OH-terminated amorphous TiO2 (4.1 OH nm⁻²), reaction O-H* + MoO2Cl2 → O-MoO2Cl* + HCl, 1.46 nm² of surface per supercell; ωB97M-V//r2SCAN+rVV10 (remark: not checked against measurements; one patch of a glass that a learned potential made); reaction energy (from the separated reactants to the adsorbed products) -1.12 eV; reaction energy (from the separated reactants to the separated products) -0.67 eV; desorption energy of the gaseous product 0.45 eV
elementary step NH2N* + * → NHN* + H* on Ir(211); RPBE//rev-vdW-DF2 (remark: not checked against measurements); reaction energy (each species adsorbed separately) -0.36 eV
scission of surface-bound SiH3SiHSiH3 into surface-bound SiH3SiH and SiH3 on the Co/Si termination of CoSi2(110); r2SCAN+rVV10//rev-vdW-DF2 (remark: not checked against measurements; an adsorbate has partly split); reaction energy (each species adsorbed separately) -0.41 eV
the reaction chd* → cyclo[CH2CHCHCHCHCH]* + H* on Si-terminated tetragonal MoSi2(112), chd: 1,3-cyclohexadiene; rev-vdW-DF2 (remark: not checked against measurements); reaction energy (each species adsorbed separately) 0.10 eV
the reaction CCCHO* + O* → CCCO* + OH* on Rh(211); optB88-vdW//rev-vdW-DF2 (remark: not checked against measurements); reaction energy (each species adsorbed separately) -0.51 eV
α-cristobalite SiO2(101) with 4.9 single silanols per nm², reaction O-AlMe2* + H2O + H2O → O-AlMe(OH)* + CH4 + H2O (co-reactant's ligand exchange; following O-H* + AlMe3 → O-AlMe2* + CH4; the grafted Al is bonded to one O and one OH of the surface), 1.63 nm² cell; rev-vdW-DF2//r2SCAN+rVV10 (remark: not checked against measurements); reaction energy (from the separated reactants to the separated products) -1.54 eV; reaction energy (from the separated reactants to the separated products, at the best site found) -1.85 eV; reaction energy (from the separated reactants to the adsorbed products, before desorption) -2.11 eV; desorption energy of both gaseous products 0.57 eV
clean Ru(0001), reaction [C2H3O2]* + AlMe3 → Me* + [C2H3O2]AlMe2* (AlMe3 = trimethylaluminium) at a full inhibitor layer of acetic acid (bound by AcOH → C2H3O2* + ½ H2; 7.6 per nm²), 1.57 nm² of surface per supercell; r2SCAN+rVV10 (remark: not checked against measurements; a chelated product may be lower); reaction energy (from the separated reactants to the adsorbed products) -0.75 eV
dissociation of adsorbed CH3CH(C)CH3 into adsorbed CH3C(C)CH3 and H on the Al/Co-terminated CoAl(110) surface; rev-vdW-DF2 (remark: not checked against measurements); reaction energy (each species adsorbed separately) -0.23 eV